First-principles data

At the HISS level, Mg_Zr in monoclinic ZrO2 (net spin 0 μB at charge 0 and 1 μB at charge -1) (remark: one charge is never the lowest (negative U); this method missed its lab check) shows a (0/-1) defect level above the top of the valence band of 2.20 eV and a (0/-1) defect level below the bottom of the conduction band of 3.94 eV.
According to DD-r2SCAN, the Al_Si–C_Si center in β-Si3N4 (net spin 0 μB at charge -1 and 1 μB at charge -2) (remark: the pair isn't bound at some charges) has a (-1/-2) defect level above the top of the valence band of 4.90 eV and a (-1/-2) defect level below the bottom of the conduction band of 2.05 eV.
At the DD-RSH-CAM level, Sr on Ti's site in rhombohedral BaTiO3 (R3m) shows a (0/-2) defect level above the top of the valence band of 1.65 eV and a (0/-2) defect level below the bottom of the conduction band of 3.54 eV.
At the hybrid DFT (HSE06) level, the Al_Zn–H_i center in cubic ZnTe (in its lowest form at each charge) (remark: the pair may not be bound; not checked against measurements) shows a (+2/0) defect level above the top of the valence band of 0.49 eV, a dε(+2/0)/dP, referenced to the VBM of -75 meV/GPa and a pressure derivative of the (+2/0) level depth below the conduction-band minimum of 184 meV/GPa.
At the r2SCAN+rVV10 with HSE06 band edges level, cadmium-site vanadium in wurtzite CdSe (P63mc) (remark: spin-orbit coupling matters here, and is left out; less sure for a partly filled d or f shell; this method missed its lab check) shows a (+1/0) defect level above the top of the valence band of 1.43 eV and a (+1/0) defect level below the bottom of the conduction band of 0.16 eV.
According to DD-r2SCAN, the Ga_Al–Y_Al center in α-Al2O3 (R-3c) (in its lowest form at each charge) (remark: not checked against measurements) has a (0/-2) defect level above the top of the valence band of 8.77 eV, a dε(0/-2)/dP, referenced to the VBM of 43 meV/GPa and a pressure derivative of the (0/-2) level depth below the conduction-band minimum of 8 meV/GPa.
At the r2SCAN with HSE06 band edges level, Ir on Si's site in ZrSiO4 (I41/amd) (remark: spin-orbit coupling matters here, and is left out; less sure for a partly filled d or f shell; a charge may not be stable; the host's gap may be too narrow) shows a (-2/-3) defect level above the top of the valence band of 5.07 eV and a (-2/-3) defect level below the bottom of the conduction band of 1.38 eV.
According to DD-RSH-CAM, Ge_Se in orthorhombic Sb2Se3 (on the 4c site with 3 Sb neighbours at a mean 2.87 Å) has a (+4/+2) defect level above the top of the valence band of 0.50 eV, a (+4/+2) defect level below the bottom of the conduction band of 0.88 eV, a (+2/0) defect level above the top of the valence band of 0.62 eV, a (+2/0) defect level below the bottom of the conduction band of 0.75 eV, a (0/-2) defect level above the top of the valence band of 1.00 eV and a (0/-2) defect level below the bottom of the conduction band of 0.37 eV.
According to hybrid DFT (HSE06), substitutional Ti on the S site in freestanding 1T-HfS2 monolayer (remark: the same atoms are lower as another defect; such values missed their lab check) has a (+1/0) defect level above the top of the valence band of 1.88 eV, a (+1/0) defect level below the bottom of the conduction band of 0.30 eV, a (+1/0) charge transition level relative to the vacuum level of -5.18 eV, a (0/-1) defect level above the top of the valence band of 2.27 eV, a (0/-1) defect level below the bottom of the conduction band of -0.08 eV and a (0/-1) charge transition level relative to the vacuum level of -4.79 eV.
At the r2SCAN with HSE06 band edges level, Fe_i in ordered Ga0.25Al0.75P (P-43m) (an ordered alloy) (remark: a lower state may be missing; less sure for a partly filled d or f shell; a charge may not be stable; an unsure finite-size correction) shows a (+3/+2) defect level above the top of the valence band of 0.00 eV and a (+3/+2) defect level below the bottom of the conduction band of 2.30 eV.
At the HISS level, Mg_Ti in antiferrodistortive SrTiO3 (net spin 0 μB at charge 0 and 1 μB at charge -1, in a metastable form at charge -1) (remark: one charge is never the lowest (negative U); depends on the cell's size; may include a distortion of the host itself; this method missed its lab check) shows a (0/-1) defect level above the top of the valence band of 1.44 eV and a (0/-1) defect level below the bottom of the conduction band of 2.62 eV.
At the hybrid DFT (HSE06) level, B_Ga in α-GaN (remark: the host's gap may be too narrow) shows a (+1/0) defect level above the top of the valence band of 0.16 eV and a (+1/0) defect level below the bottom of the conduction band of 3.05 eV.
According to hybrid DFT (HSE06), N_Te in alpha-GeTe (remark: spin-orbit coupling matters here, and is left out; this method missed its lab check) has a (-1/-3) defect level above the top of the valence band of 0.42 eV and a (-1/-3) defect level below the bottom of the conduction band of 0.30 eV.
According to hybrid DFT (HSE06), Mg on Si's site next to P on C's site in 4H-SiC (P63mc) (on the quasi-cubic site of C and the quasi-cubic site of Si, net spin 2 μB at charge +1 and 1 μB at charge 0) (remark: the spin is unsure) has a (+1/0) defect level above the top of the valence band of 0.44 eV and a (+1/0) defect level below the bottom of the conduction band of 2.70 eV.
At the HSEsol level, the Ge_Ga–Mg_Ga center in β-Ga2O3 (in its lowest form at each charge) (remark: not checked against measurements) shows a (+1/0) defect level above the top of the valence band of 0.44 eV, a dε(+1/0)/dP, referenced to the VBM of -11 meV/GPa and a pressure derivative of the (+1/0) level depth below the conduction-band minimum of 55 meV/GPa.
At the hybrid DFT (HSE06) level, H_As in ordered AlSb0.125As0.875 (F-43m) (an ordered alloy, on the 24g site with 4 Al neighbours at a mean 2.47 Å) (remark: a charge may not be stable) shows a (0/-1) defect level above the top of the valence band of 1.55 eV, a (0/-1) defect level below the bottom of the conduction band of 0.12 eV, a (-1/-2) defect level above the top of the valence band of 1.64 eV and a (-1/-2) defect level below the bottom of the conduction band of 0.03 eV.
According to hybrid DFT (HSE06), Ga_i in zinc-blende GaP (F-43m) (net spin 1 μB at charge +2 and 0 μB at charge +1, in a metastable form at charge +1) has a (+2/+1) defect level above the top of the valence band of 0.63 eV and a (+2/+1) defect level below the bottom of the conduction band of 1.63 eV.
At the hybrid DFT (HSE06) level, Ba_Hf in ordered Hf0.5Zr0.5O2 (Cmmm) (remark: the carriers may be the host's own; a charge may not be stable; the host's gap may be too narrow) shows a (+2/+1) defect level above the top of the valence band of 0.62 eV and a (+2/+1) defect level below the bottom of the conduction band of 4.74 eV.
At the hybrid DFT (HSE06) level, Y_Sb in stibnite Sb2S3 (on the 4c site with 5 S neighbours at a mean 2.70 Å) (remark: a lower state may be missing; the carriers may be the host's own) shows a (+2/0) defect level above the top of the valence band of 0.44 eV, a (+2/0) defect level below the bottom of the conduction band of 1.40 eV, a (0/-2) defect level above the top of the valence band of 1.47 eV and a (0/-2) defect level below the bottom of the conduction band of 0.37 eV.
At the DD-RSH-CAM level, Si_i in m-HfO2 (remark: a lower state may be missing; this method missed its lab check) shows a (0/-2) defect level above the top of the valence band of 5.89 eV and a (0/-2) defect level below the bottom of the conduction band of 0.95 eV.
According to DFT (r2SCAN), the Al_Ge–S_Ge center in diamond-cubic Ge (in its lowest form at each charge) (remark: one charge would lose its carrier to a band) has a (0/-1) defect level above the top of the valence band of 0.51 eV, a dε(0/-1)/dP, referenced to the VBM of -8 meV/GPa and a pressure derivative of the (0/-1) level depth below the conduction-band minimum of 55 meV/GPa.
At the DD-r2SCAN level, Fe_Al in rhombohedral LaAlO3 (net spin 3 μB at charge +2 and 2 μB at charge +1) (remark: the spin is unsure; a lower electronic state was found) shows a (+2/+1) defect level above the top of the valence band of 1.29 eV and a (+2/+1) defect level below the bottom of the conduction band of 4.96 eV.
At the hybrid DFT (HSE06) level, Ga on Si's site next to Zn on Si's site in diamond cubic Si (Fd-3m) (net spin 1 μB at charge 0 and 0 μB at charge -1) shows a (0/-1) defect level above the top of the valence band of 0.22 eV and a (0/-1) defect level below the bottom of the conduction band of 0.92 eV.
At the r2SCAN with HSE06 band edges level, interstitial Cr in CaF2 (Fm-3m) (remark: a lower state may be missing; less sure for a partly filled d or f shell; an unsure finite-size correction; the carriers may be the host's own; a charge may not be stable; the host's gap may be too narrow) shows a (+4/+3) defect level above the top of the valence band of 0.39 eV and a (+4/+3) defect level below the bottom of the conduction band of 9.06 eV.